Calculated properties

At the HSE level, Pt on Ge's site in rutile GeO2 in P42/mnm (in its lowest form at each charge) (remark: the supercell may bias an open shell's anisotropy; not checked against measurements) shows a rate of change of the formation energy with equibiaxial tensile strain in (001), charge +1, Fermi level at the top of the valence band of -25 meV/% and a dE_f/dε (uniaxial stress ∥ [100], tensile ε > 0, q = +1, EF = E_VBM) of -7 meV/%.
At the RPBE ΔSCF on r2SCAN+rVV10 geometries level, a surface Co atom (bonded to 9 Co, and to N of the adsorbate; 0.2 Å above the adsorbate-free surface's top heavy atom) beside intact adsorbed BuNH2 on clean Co(0001) surface (areal coverage of 1.19 per square nanometer) (remark: its lab check passed, but had no case like this; about the mean of a spin-split line) shows a Co 2p3/2 core-level shift with respect to the substrate line of -0.11 eV.
According to r2SCAN+rVV10, an N atom (bonded to 2 C and Si, and to Cu of the surface; one of 2 alike) of intact adsorbed SiMe(NMe2)3 on clean Cu(111) surface (areal coverage of 1.14 per square nanometer) has a d_N-C of 1.48 Å, a d_N-Si of 1.78 Å, a bond length between adsorbate N and surface Cu of 2.34 Å and a height above the topmost non-hydrogen atom of the adsorbate-free surface of 2.5 Å.
At the HISS level, near-interfacial V_O defect with one Cl atom added, a-HfO2 on a-InGaZnO4 (at a depth of 5.7 Å in amorphous HfO2 from interface 1) (remark: one site in one model; a lower structure may be missing; the defect moves or rebonds away from this site; includes a wider rearrangement of the stack; not checked against measurements) shows a binding energy with respect to atomic Cl (positive = exothermic binding), q = +2 → +2 of 0.76 eV.
At the ωB97M-V/SMD//B3LYP-D4 with 12 explicit outer waters plus a DLPNO-CCSD(T) correction found without them level, the aqueous equilibrium [TaO(OH)4(H2O)]⁻ + C6H5NO2 ⇌ [TaO(C6H4NO2)(OH)3]⁻ + 2 H2O (ligand, in any protonation state: picolinate) (remark: not checked against measurements, and ωB97M-V/SMD's mean absolute error on binding constants is 2.5 log units) shows a log10 equilibrium constant (25 °C) of 7.5.
At the RPBE ΔSCF on r2SCAN+rVV10 geometries level, a C atom (bonded to 3 H and N; one of 3 alike) of intact adsorbed NMe3 on distorted, bare (100) slab of cubic TaN (areal coverage of 0.65 per square nanometer) (remark: its lab check passed, but had no case like this; the thin slab distorts; the surface is metastable, as it has a lower form; the slab is probably too thin, so it may be 0.4 eV off; the hole is probably overscreened in this small cell) shows a BE(C 1s) relative to the Fermi edge with single-line experimental calibration of 286.74 eV.
At the GGA-PBEsol level, a cluster of 2 Fe atoms on the bare RuAl(110) surface (most favorable adsorption geometry found, cluster unreacted with the surface) (remark: the same calculation in r2SCAN+rVV10 missed its lab check; its magnetic state differs between methods) shows an energy per atom to break the cluster up completely into isolated adatoms on the surface of 0.03 eV, a dissociation energy for loss of one atom as an isolated adatom of 0.05 eV, a formation energy per atom relative to the bulk metal of 0.89 eV and a mean adsorption energy per atom relative to free atoms (positive = exothermic) of 4.77 eV.
At the r2SCAN+rVV10 level, the P21/c monoclinic phase of HfO2 with Sr dopants on 6.25% of cation sites and Ta co-dopants on 12.5% (zero external stress, random alloy modelled by one Hf26Ta4Sr2O64 SQS) shows an effective CN of Ta of 6.4, a mean bond length around Ta of 2.034 Å, an effective CN of Hf of 6.7, a mean bond length around Hf of 2.126 Å, an effective CN of Sr of 6.8 and a mean bond length around Sr of 2.373 Å.
According to r²SCAN, an In atom (bonded to 6 O; 3.49 Å from the defect) at interstitial H (charge -1; as a hydroxyl; nearest metals Zn at 2.2 Å, In at 2.3 Å, In at 2.4 Å, In at 2.6 Å and Zn at 2.7 Å) in amorphous indium zinc oxide with an atomic In:Zn ratio of 2:1 (remark: such values missed their lab check, which had only other elements; a learned potential made the glass; it may ionize in a larger cell; metals trap two of the electrons, and in HSE06 such forms are almost never as stable as charge +1; includes a lasting rearrangement of the glass) has a ¹¹⁵In C_Q of 147 MHz and an electric-field-gradient (EFG) asymmetry η of 0.60.
At the r²SCAN level, a copper–zinc defect pair (Cu_i–Zn_Al) in α-Al2O3 (charge 0, atom: Al with 6 O at 1.78 to 2.17 Å and 1 Cu at 2.17 Å, 2.2 Å from the defect) shows an Al Bader charge q (ground state) of 2.48 e and a Bader charge difference Δq of Al (defective minus pristine crystal) of -0.04 e.
At the HSE06 on r2SCAN geometries level, an W atom inserted into amorphous Si4O5N2 (defect charge 0, energetically preferred site of each cell, arithmetic mean over cells) (remark: not checked against measurements; a learned potential made the glass) shows a dissolution energy with respect to a free W atom of -3.51 eV.
At the rev-vdW-DF2 level, ZrCl2* on Al-terminated D0₂₃ (tI16) ZrAl3(110) shows an adsorbate net charge from Bader charge analysis of -0.03 e, a work function shift on adsorption at 1 adsorbate per 1.47 nm² of 0.35 eV and a harmonic ν_max of the adsorbate of 352 cm-1.